formula; space group; case; method; remark; formation enthalpy [eV]
FePd9Ag2; P4/mmm; neutral Ag vacancy, 24-atom cell, from the pure elements; DFT (r2SCAN); doubtful: it includes the strain energy of another functional's geometry; 1.3